Computed values

Within LAK on r2SCAN geometries, the Fd-3m germanium host with boron impurities at 3.12% occupancy of the Ge site (1.4×10²¹ cm⁻³) (periodic neutral impurities, r2SCAN lattice of the undoped host, spin-orbit coupling neglected, conduction band minimum taken at the L point) (remark: not checked against measurements) is found to have a band velocity relative to the undoped band's (corrected for the array's band folding, at the Fermi surface) of 0.98, a spectral weight kept by the unfolded band (at the Fermi surface) of 98 %, a share of the band on B (at the Fermi surface) of 2.3 % and a share of the band on the replaced atom before doping (at the Fermi surface) of 3.1 %.
one Ta atom on free-standing monolayer h-BN with a 21.8° tilt boundary of pentagons and heptagons, with B-B bonds (where it lands from above) was studied in r2SCAN+rVV10 (remark: this method missed its lab check), where its height above the sheet's mid-plane equals 1.39 Å.
Within rev-vdW-DF2, the reaction Ni(cyclo[C(CHCH3)CHCHCHCH])(EtCp)* → Ni(EtCp)* + cyclo[C(CHCH3)CHCHCHCH]* on Si-terminated NiSi2(111) (remark: this method missed its lab check) is found to have an activation barrier from the adsorbed reactant of 0.16 eV.
Within scalar-relativistic MP2, the F + Lu system (two neutral atoms in free space) (lowest state found, head-on (180° c.m. scattering), c.m. energies) (remark: not checked against measurements) is found to have a distance of closest approach (at 1000 eV) of 0.4876 Å and a distance of closest approach (at 3000 eV) of 0.3339 Å.